Simulation summary

Crystal, Space group, Case, Method, Remark, Result
HfZr2NbO8, No. 25, "ε_[001] = -0.8%, uniaxial", MACE-MPA-0 (machine-learned potential), -, "energy relative to the unstrained cell 0.683 meV/atom; uniaxial stress, positive in tension -2.435 GPa"
HfTiZr2O8, No. 121, ε_biax = +3% in the (100) plane, PET-OMAD-S+D3(BJ) (machine-learned potential), -, "energy relative to the unstrained cell 20.96 meV/atom; mean in-plane stress, positive in tension 9.609 GPa"
AlCl3, No. 12, ε_biax = +2% in the (001) plane, PBEsol+D3, -, "energy relative to the unstrained cell 3.931 meV/atom; mean in-plane stress, positive in tension 1.864 GPa"
Ga2AlSb3, No. 6, "[001] axis strained by +2%, remaining dimensions unchanged", r2SCAN meta-GGA, -, "energy relative to the unstrained cell 3.772 meV/atom; uniaxial stress, positive in tension 2.100 GPa"
AuSbS2, No. 99, "ε_[110] = +2.4%, uniaxial", revPBE+D3(BJ), doubtful, energy relative to the unstrained cell 5.064 meV/atom
NaMnO2, No. 2, "ε_[001] = -0.5%, uniaxial", PBE+U, doubtful: it includes the strain energy of another functional's geometry, energy relative to the unstrained cell 0.525 meV/atom
cubic CdSe, No. 216, "ε_[001] = +1.5%, uniaxial", DFT (PBE), -, "energy relative to the unstrained cell 0.468 meV/atom; uniaxial stress, positive in tension 0.386 GPa"
Si-III, -, ε_biax = +1.5% in the (001) plane, DFT-LDA, -, "energy relative to the unstrained cell 4.484 meV/atom; mean in-plane stress, positive in tension 2.847 GPa"
Y2GeSiO7, No. 8, "[001] axis strained by +1.5%, remaining dimensions unchanged", DFT (PBE), -, "energy relative to the unstrained cell 1.456 meV/atom; uniaxial stress, positive in tension 2.589 GPa"
β-PbF2, -, ε_biax = -1.5% in the (111) plane, PET-OMAD-S (machine-learned potential), -, "energy relative to the unstrained cell 1.978 meV/atom; mean in-plane stress, positive in tension -1.310 GPa"
GaAlSb2, Cm, +3% uniaxial strain along [010], r2SCAN meta-GGA, -, "energy relative to the unstrained cell 6.696 meV/atom; uniaxial stress, positive in tension 2.431 GPa"
Cu2InAlO4, No. 187, "[0001] axis strained by +2%, remaining dimensions unchanged", PET-OMat-S (machine-learned potential), -, "energy relative to the unstrained cell 6.093 meV/atom; uniaxial stress, positive in tension 7.788 GPa"
ordered HgS0.5Se0.5, No. 156, ε_biax = +2.4% in the (0001) plane, DFT (PBE), -, "energy relative to the unstrained cell 8.126 meV/atom; mean in-plane stress, positive in tension 1.846 GPa"
Fe3Co2Ni2, Cm, +3% biaxial strain in the (010) plane, MACE-MPA-0 (machine-learned potential), -, "energy relative to the unstrained cell 20.25 meV/atom; mean in-plane stress, positive in tension 8.753 GPa"
D022 TaAl3, -, "ε_[110] = +2%, uniaxial", PET-OMat-S (machine-learned potential), -, "energy relative to the unstrained cell 4.833 meV/atom; uniaxial stress, positive in tension 4.793 GPa"
W3Mo, P2/m, +3% shear strain between [001] and [010], PET-OMat-S (machine-learned potential), -, energy relative to the unstrained cell 5.936 meV/atom; shear stress 3.955 GPa
IrMoO5, No. 38, ε_biax = -2.4% in the (001) plane, MACE-MPA-0 (machine-learned potential), -, "energy relative to the unstrained cell 21.24 meV/atom; mean in-plane stress, positive in tension -10.86 GPa"
AgBiO2, No. 26, "ε_biax = +2% in the (001) plane, all other strains zero", PET-OMAD-S+D3(BJ) (machine-learned potential), doubtful: it relaxed to a cell whose proportions differ from the given one's by over 8%, "energy relative to the unstrained cell 7.370 meV/atom; mean in-plane stress, positive in tension 3.847 GPa"
ordered W0.5Mo0.5N, No. 194, "ε_[1-100] = +1%, uniaxial", MACE-MPA-0 (machine-learned potential), -, "energy relative to the unstrained cell 1.698 meV/atom; uniaxial stress, positive in tension 5.442 GPa"
wurtzite InN, P63mc, +1% biaxial strain in the (0001) plane, GFN1-xTB (tight binding), -, "energy relative to the unstrained cell 1.436 meV/atom; mean in-plane stress, positive in tension 1.298 GPa"
Mg2Cd2Se3Te, No. 8, ε_biax = +1.2% in the (001) plane, PET-OMat-S (machine-learned potential), -, "energy relative to the unstrained cell 1.508 meV/atom; mean in-plane stress, positive in tension 0.656 GPa"
RbLaZr2O6, Amm2, +2.4% biaxial strain in the (001) plane, DFT (PBE), -, "energy relative to the unstrained cell 14.42 meV/atom; mean in-plane stress, positive in tension 6.535 GPa"
W2S3Se, Cm, -2% biaxial strain in the (100) plane, GFN1-xTB (tight binding), -, "energy relative to the unstrained cell 10.34 meV/atom; mean in-plane stress, positive in tension -4.974 GPa"
Hf2TiNbN4, No. 65, ε_biax = +0.5% in the (001) plane, SevenNet-0 (machine-learned potential), -, "energy relative to the unstrained cell 0.671 meV/atom; mean in-plane stress, positive in tension 1.937 GPa"